DFT results

Crystal  Case  Theory  Remark  Result
diamond cubic Si  F-vacancy pair (F_i–Va_Si), charge +1, Cs symmetry, local vibrational mode: the only one, mainly a stretch of Si-F  DFT (r2SCAN)  the structure may be metastable in r2SCAN  ω_harm 713 cm-1; harmonic wavenumber for a supercell of 64 lattice sites with single-k-point sampling 704 cm-1; harmonic wavenumber for ²⁸Si → ³⁰Si substitution at a site 1.65 Å from the F atom of the defect 703 cm-1
alpha-quartz SiO2  H-vacancy pair (H_i–Va_Si), charge +1, C1 symmetry, local vibrational mode: the highest of 3 found about its light atoms, mainly a stretch of O-H  DFT (r2SCAN)  further local modes may be missing; may depend on the cell's size and k-points  ω_harm 3806 cm-1; harmonic vibrational frequency of the deuterated defect (H → D) 2772 cm-1; harmonic frequency ω with an O atom 0.96 Å away from the defect's H labeled as ¹⁸O instead of ¹⁶O 3794 cm-1